DFT results

amorphous InGaZnO4 (cooled at 3 K/ps), In atom (neighbours O at 2.14, 2.18, 2.19, 2.41 and 2.43 Å; H at 1.78 Å; nearest metal Ga at 3.20 Å; 1.78 Å from the defect) at an O vacancy holding one H (charge -1; as H on metal; the missing O was bonded to 1 In, 1 Ga and 1 Zn; nearest metals Zn at 1.7 Å, In at 2.0 Å, Ga at 2.6 Å, Ga at 3.4 Å and Ga at 3.6 Å) by r²SCAN (remark: such values missed their lab check, which had only other elements; a learned potential made the glass; metals trap two of the electrons, and in HSE06 such forms are almost never as stable as charge +1) -> C_Q(¹¹⁵In) -355 MHz, electric-field-gradient (EFG) asymmetry η 0.16